Q: What does HSE06@PBE give for ordered GaP₀.₅As₀.₅(11-20) in P3m1 (9.8 Å film)?
A: The ionization potential is 5.6 eV.

Task: estimate the PBEsol result for Al₄GaAs₃Sb₂(11-20) in R3m (6.2 Å film).
Answer: ionization potential 5.1 eV

Q: What does LDA give for GaInPSb(11-20) in R3m (6.4 Å film)?
A: The ionization potential is 5.1 eV.

Task: estimate the PBE result for the (10-10) surface of wurtzite AlN in P63mc (8.1 Å film).
Answer: ionization potential 5.6 eV
As measured, AlN (P63mc) has an ionisation energy of 9.5 eV (air-exposed epitaxial film, unchanged after sputter and anneal, synchrotron ARUPS).

Task: estimate the RPBE result for a 2D form of ZrSSe in P6₃mc (1 layer).
Answer: ionization potential 6.5 eV

Task: estimate the PBEsol result for rhombohedral perovskite AlBiO₃(11-20) (8.0 Å film).
Answer: ionization potential 5.8 eV

Q: What does r²SCAN+D4 give for BiNaSSe(11-20) in R3m (8.2 Å film)?
A: The ionization potential is 5.0 eV.

Task: estimate the PBEsol+D3(BJ) result for monoclinic KO₃Cl(010) (8.4 Å film).
Answer: ionization potential 6.7 eV